DFT results

| Compound | Space group | Functional | E_coh (RPA) [eV per atom] |
|---|---|---|---|
| Sc2AsSe | R-3m | the RPA on formation and cohesion (on r2SCAN's orbitals) | 4.93 |